DFT results

In single atom + V_Se(top) + V_Se(bottom), same column, in free-standing 1H-WSe2 monolayer by HSE06+rVV10 on r²SCAN+rVV10 geometries (remark: the same calculation in r2SCAN+rVV10 missed its lab check) => binding energy (at its deepest site, against the free atom, positive if bound) 2.40 eV, energy relative to an adatom on the pristine sheet (at its deepest site) -1.52 eV
non-crystalline InGaZnO4 with 6.9 surface OH groups per square nanometer, reaction HfCl4 → HfCl4* (between the inhibitors) at a full inhibitor layer of (dimethylamino)trimethylsilane (bound by SiMe3(NMe2) + H* → SiC3H9* + C2H7N; 3.4 per nm²), less one molecule per cell,, surface cell area 1.16 nm² by ωB97M-V//r²SCAN+rVV10 (remark: not checked against measurements; one patch of a glass that a learned potential made; the slab has a lower form) => reaction energy (from the separated reactants to the adsorbed products) -2.44 eV
gaseous Ru(C2H4)(CO)4, name: tetracarbonyl(ethylene)ruthenium by binary-encounter-Bethe (BEB) theory on Hartree-Fock orbitals with an ωB97M-V threshold (remark: not checked against measurements; Hartree-Fock's electronic state may differ from DFT's) => total electron-impact ionization cross section at 10 eV 0.338 Å², total electron-impact ionization cross section at 12 eV 0.970 Å², total electron-impact ionization cross section at 15 eV 2.38 Å², total electron-impact ionization cross section at 20 eV 5.37 Å², total electron-impact ionization cross section at 30 eV 11.6 Å², total electron-impact ionization cross section at 50 eV 17.5 Å²
isolated Co⁰–Hf⁰ atom pair, lowest-energy state found, with respect to the isolated atoms by scalar-relativistic r²SCAN (remark: not checked against measurements; r2SCAN's free Co atom has a configuration that isn't the lowest in CCSD(T); lacks spin-orbit coupling, which matters here) => interaction energy (1 Å apart) 121.3 eV, interaction energy (1.1 Å apart) 70.03 eV, interaction energy (1.2 Å apart) 39.48 eV, interaction energy (1.3 Å apart) 21.21 eV, interaction energy (1.4 Å apart) 10.26 eV, interaction energy (1.5 Å apart) 3.911 eV
N_O with added F near the a-Al2O3/a-InGaZnO4 interface, 2.5 Å into the a-InGaZnO4 from interface 1 by HSE06 (remark: one site in one model) => net spin moment (charge state -2) 0.00 μB
CH3O* on Ru(0001) at an EtCp precoverage of 1.9 nm⁻², supercell area of 1.59 nm² by r²SCAN+rVV10//rev-vdW-DF2 (remark: the same calculation in rev-vdW-DF2 missed its lab check on clean surfaces) => formation energy (against CH4(g), H2O(g) and H2(g)) 0.50 eV
single Co adatom on the Ag(111) surface by RPBE (remark: the same calculation in r2SCAN+rVV10 missed its lab check on metal adatoms) => adsorption energy from the free atom (negative if bound) -1.874 eV
amorphous In-Ga-Zn oxide (In:Ga:Zn = 1:1:2), Ga atom (neighbours O at 1.81, 1.82, 1.85 and 1.89 Å; nearest metal Zn at 2.84 Å), defect-free, quenched sample 2 by HSE06 ΔSCF on r²SCAN geometries (remark: not checked against measurements; a learned potential made the glass) => core-level Ga 2p binding-energy shift (relative to its element's mean in the defect-free film) 0.11 eV
aqueous [Ga(C2H3N3)(OH)(H2O)4]²⁺, octahedral, singlet, ligand bound by 1 ring N, protonated at ring N; ligand, in any protonation state: 1,2,3-triazole by ωB97M-V/SMD//B3LYP-D4 with no outer waters => intrinsic atomic orbital charge on Ga 1.33 e, intrinsic atomic orbital charge on the 1,2,3-triazole ligand 0.34 e, intrinsic atomic orbital charge on the hydroxide ligand -0.55 e, mean intrinsic atomic orbital charge per water ligand 0.22 e, intrinsic atomic orbital charge on the most positive H 0.449 e
transition state of the gas-phase oxidative addition IrCp(CO) + SiH4 → IrH(SiH3)Cp(CO), S = 1 pathway by ωB97X-D3(BJ) => magnitude of the imaginary frequency 187 cm-1, total Hirshfeld charge on the first reactant's atoms 0.01 e, net spin population on the first reactant's atoms 1.70
W at the coincidence interface of Ru(0001) with Si-terminated 3C-SiC(111), one solute atom per 0.76 nm², matched at 4:3 surface cells, rotated by 30°, SiC strained by 1.4% and 1.4% by PBEsol (remark: not checked against measurements; an idealized interface, with no sites tried inside the SiC) => segregation energy from a substitutional site in bulk Ru (negative if bound) (most stable site) -0.38 eV
amorphous In-Ga-Zn oxide (In:Ga:Zn = 2:1:1), In atom (neighbours O at 2.02, 2.02, 2.13, 2.15 and 2.17 Å; nearest metal Zn at 3.08 Å; 2.52 Å from the defect) at interstitial H (charge +1; as a hydroxyl; nearest metals In at 2.4 Å, In at 2.5 Å, Ga at 2.6 Å, In at 2.8 Å and In at 3.0 Å) by HSE06 ΔSCF on r²SCAN geometries (remark: not checked against measurements; a learned potential made the glass; without the cell's charged background, about 0.2 eV higher per unit of positive charge) => core-level In 3d binding-energy shift (relative to its element's mean in the defect-free film) -0.11 eV
dissociative ionization of gas-phase Si2Cl6 by electron impact to give Si(SiCl3)Cl2⁺ + Cl + 2e⁻ by ωB97M-V//ωB97X-D3(BJ) (remark: not checked against measurements) => thermochemical threshold energy at 0 K 12.10 eV
SiH3(NiPr2) over hydroxylated h-La2O3(0001) (hexagonal, 10.0 OH per nm²), molecularly adsorbed at 0.83 per nm² by ωB97M-V//r²SCAN+rVV10 (remark: not checked against measurements; one of several forms of this termination; the surface is metastable, as it has a lower form) => adsorption energy (negative if bound) -1.00 eV
hexagonal MoAl5 (P6322) by rev-vdW-DF2 => shortest Al-Al distance 2.746 Å, shortest Al-Mo distance 2.746 Å
P42/nmc tetragonal HfO2, Ba on 3.12% of cation sites, compensating O vacancies on 1.56% of O sites, polar-phase (001) in-plane lattice, ε∥ = 0%, this phase in its lowest-energy epitaxial orientation, single quasirandom Hf31BaO63 supercell by r²SCAN+rVV10 (remark: the tetragonal cell is distorted, and is tetragonal only on average) => volume per cation site 33.61 Å³, mean in-plane stress (positive if tensile) 1.0 GPa